1. tetragonal Zr8FeNi3 (P422, #89): WC electronic density of states near the Fermi level (within about 0.4 eV) 1.218 states/eV per atom
2. GaAl6N3As4 (C2/m): hybrid DFT (HSE06) electronic density of states near the Fermi level (within about 0.4 eV) 0.136 states/eV per atom
3. TaRh3 (R-3m): DFT (LDA) electronic density of states near the Fermi level (within about 0.4 eV) 0.609 states/eV per atom
4. orthorhombic CaIn2Zn2 (Fmmm, #69): rMS-RPBEl electronic density of states near the Fermi level (within about 0.4 eV) 0.373 states/eV per atom
5. trigonal Ga2AlN2As (P3m1, #156), on the lattice of Ga2AlN2P: DFT-PBEsol electronic density of states near the Fermi level (within about 0.4 eV) 0.135 states/eV per atom
6. orthorhombic Zr4Mo4Al3Ga (Amm2, #38), +2.4% biaxial strain in the (001) plane: mBEEF electronic density of states near the Fermi level (within about 0.4 eV) 0.538 states/eV per atom, mean in-plane stress σ_∥ (positive = tensile) 6.812 GPa
7. monoclinic Ca2ScWO6 (C2/m, #12): DFT (r2SCAN) electronic density of states near the Fermi level (within about 0.4 eV) 0.375 states/eV per atom
8. orthorhombic Ge2Sn3Si2C (Amm2, #38): SCAN+rVV10 electronic density of states near the Fermi level (within about 0.4 eV) 0.258 states/eV per atom